compound & system & theory & remark & result \\
\hline
non-crystalline InGaZnO₄ & In atom (bonded to 6 O; 3.63 Å from the defect) at interstitial H (charge +1; as a hydroxyl; nearest metals In at 2.6 Å, In at 2.7 Å, Ga at 3.0 Å, Ga at 3.0 Å and Zn at 3.4 Å) & LAK on r2SCAN geometries & such values missed their lab check, which had only other elements; a learned potential made the glass & quadrupole coupling C_Q of ¹¹⁵In -119 MHz \\
amorphous InGaO_x (In/Ga = 1/1) & In atom (bonded to 6 O; 3.86 Å from the defect) at an O vacancy (charge 0; the missing O was bonded to 1 In and 2 Ga; nearest metals Ga at 1.4 Å, Ga at 1.6 Å, In at 2.6 Å, In at 3.8 Å and In at 3.9 Å) & HSE06 on r2SCAN geometries & such values missed their lab check, which had only other elements; a learned potential made the glass & quadrupole coupling C_Q of ¹¹⁵In -187 MHz \\
amorphous 3:1:1 indium-gallium-zinc oxide & In atom (bonded to 6 O at 2.11 to 2.25 Å), defect-free, quenched sample 3 & HSE06 on r2SCAN geometries & such values missed their lab check, which had only other elements; a learned potential made the glass & quadrupole coupling C_Q of ¹¹⁵In -89 MHz \\
amorphous 3:1:2 indium-gallium-zinc oxide & In atom (bonded to 6 O; 3.75 Å from the defect) at interstitial H (charge -1; as H on metal; nearest metals Zn at 1.8 Å, In at 1.8 Å, Ga at 2.3 Å, Zn at 2.6 Å and In at 3.5 Å) & HSE06 on r2SCAN geometries & such values missed their lab check, which had only other elements; a learned potential made the glass; usually not the lowest form at this charge & quadrupole coupling C_Q of ¹¹⁵In -68 MHz \\
amorphous InZnO_x (In/Zn = 1/5) & In atom (bonded to 5 O; 3.74 Å from the defect) at an O vacancy holding two H (charge +2; as one H on metal and a hydroxyl; the missing O was bonded to 1 In and 3 Zn; nearest metals Zn at 1.9 Å, Zn at 2.2 Å, In at 2.3 Å, Zn at 2.8 Å and Zn at 3.1 Å) & r²SCAN & such values missed their lab check, which had only other elements; a learned potential made the glass & quadrupole coupling C_Q of ¹¹⁵In 248 MHz; field-gradient asymmetry η 0.62 \\
non-crystalline In₂O₃ & In atom (bonded to 5 O at 2.05 to 2.34 Å), defect-free, quenched sample 2 & r²SCAN & such values missed their lab check, which had only other elements; a learned potential made the glass & quadrupole coupling C_Q of ¹¹⁵In -279 MHz; field-gradient asymmetry η 0.43 \\
amorphous InZnO_x (In/Zn = 1/1) & In atom (bonded to 6 O; 3.81 Å from the defect) at interstitial H (charge -1; as H on metal; nearest metals In at 1.7 Å, In at 1.9 Å, In at 2.7 Å, In at 2.8 Å and In at 3.4 Å) & LAK on r2SCAN geometries & such values missed their lab check, which had only other elements; a learned potential made the glass; usually not the lowest form at this charge & quadrupole coupling C_Q of ¹¹⁵In 241 MHz \\
amorphous 5:1:3 indium-gallium-zinc oxide & In atom (bonded to 5 O; 3.86 Å from the defect) at an O vacancy holding two H (charge +2; as one H on metal and a hydroxyl; the missing O was bonded to 3 In and 1 Zn; nearest metals In at 2.0 Å, In at 2.5 Å, In at 2.6 Å, Zn at 2.6 Å and In at 3.6 Å) & LAK on r2SCAN geometries & such values missed their lab check, which had only other elements; a learned potential made the glass & quadrupole coupling C_Q of ¹¹⁵In 257 MHz \\
amorphous 4:1:1 indium-gallium-zinc oxide & In atom (bonded to 6 O; 3.93 Å from the defect) at an O vacancy (charge +2; the missing O was bonded to 2 In and 1 Ga; nearest metals In at 2.1 Å, In at 2.2 Å, Ga at 2.2 Å, In at 3.2 Å and In at 3.9 Å) & LAK on r2SCAN geometries & such values missed their lab check, which had only other elements; a learned potential made the glass & quadrupole coupling C_Q of ¹¹⁵In -283 MHz \\
amorphous 2:1:1 indium-gallium-zinc oxide & In atom (neighbours O at 2.05, 2.06, 2.13, 2.14 and 2.20 Å; nearest metal In at 3.20 Å; 2.44 Å from the defect) at interstitial H (charge +1; as a hydroxyl; nearest metals Ga at 2.3 Å, In at 2.4 Å, Ga at 2.5 Å, Ga at 2.8 Å and In at 3.0 Å) & LAK on r2SCAN geometries & such values missed their lab check, which had only other elements; a learned potential made the glass; the sign means little, as η is near 1 & quadrupole coupling C_Q of ¹¹⁵In 117 MHz; field-gradient asymmetry η 0.90 \\
amorphous In-Ga-Zn oxide (In:Ga:Zn = 10:1:1) & In atom (bonded to 4 O; 3.67 Å from the defect) at an O vacancy holding one H (charge -1; as H on metal; the missing O was bonded to 4 In; nearest metals In at 1.7 Å, In at 1.9 Å, In at 2.2 Å, In at 3.1 Å and In at 3.7 Å) & HSE06 on r2SCAN geometries & such values missed their lab check, which had only other elements; a learned potential made the glass; it may ionize in a larger cell; metals trap two of the electrons, and in HSE06 such forms are almost never as stable as charge +1 & quadrupole coupling C_Q of ¹¹⁵In 113 MHz \\
amorphous 3:2:1 indium-gallium-zinc oxide & In atom (bonded to 6 O at 2.03 to 2.61 Å), defect-free, quenched sample 1 & HSE06 on r2SCAN geometries & such values missed their lab check, which had only other elements; a learned potential made the glass & quadrupole coupling C_Q of ¹¹⁵In -371 MHz \\
amorphous In-Ga-Zn oxide (In:Ga:Zn = 4:2:3) & In atom (bonded to 6 O; to 5 O without the defect; 3.51 Å from the defect) at interstitial H (charge -1; as H on metal; nearest metals In at 1.8 Å, In at 2.0 Å, Ga at 2.1 Å, In at 2.6 Å and In at 3.5 Å) & HSE06 on r2SCAN geometries & such values missed their lab check, which had only other elements; a learned potential made the glass; usually not the lowest form at this charge; the sign means little, as η is near 1 & quadrupole coupling C_Q of ¹¹⁵In -322 MHz \\
amorphous In-Ga-Zn oxide (In:Ga:Zn = 2:2:1) & In atom (bonded to 6 O at 2.12 to 2.33 Å), defect-free, quenched sample 2 & LAK on r2SCAN geometries & such values missed their lab check, which had only other elements; a learned potential made the glass; the sign means little, as η is near 1 & quadrupole coupling C_Q of ¹¹⁵In -133 MHz \\
amorphous 2:1:2 indium-gallium-zinc oxide & In atom (bonded to 5 O at 2.03 to 2.28 Å), defect-free, quenched sample 4 & r2SCAN with semicore states & such values missed their lab check, which had only other elements; a learned potential made the glass & quadrupole coupling C_Q of ¹¹⁵In -396 MHz \\
amorphous InGaO_x (In/Ga = 1/5) & In atom (bonded to 5 O; to 6 O without the defect; 3.08 Å from the defect) at interstitial H (charge +1; as a hydroxyl; nearest metals Ga at 2.3 Å, Ga at 2.4 Å, Ga at 2.5 Å, In at 3.1 Å and In at 3.2 Å) & HSE06 on r2SCAN geometries & such values missed their lab check, which had only other elements; a learned potential made the glass & quadrupole coupling C_Q of ¹¹⁵In -373 MHz \\